Calculated properties

r2SCAN gives L12 Pd3Fe in Pm-3m (+2.4% biaxial strain in the (001) plane) a near-Fermi-level density of states (DOS, window half-width ≈ 0.2 eV) of 0.657 states/eV per atom, a mean Fermi velocity ⟨vF⟩ of 3.767 10⁵ m/s, a spin polarisation in the vicinity of the Fermi level of -48.33 % and a maximum site-projected spin moment of 3.537 μ_B. Experiment gives unstrained Pd3Fe (Pm-3m) an ordered moment of 3 μB (for Fe, atomically ordered, neutron diffraction).

PBE gives CoPdCu in P-3m1 (-1.5% biaxial strain in the (0001) plane) a theoretical VBM–CBM gap of 0.00 eV.